Computed values

crystal & symmetry & case & functional & substitution energy [eV] \\
\hline
Ruddlesden-Popper Ba2ZrO4 & I4/mmm & Ge substituting for O (next to 1 Zr), 1 in 20 & r2SCAN+rVV10 & 8.39 \\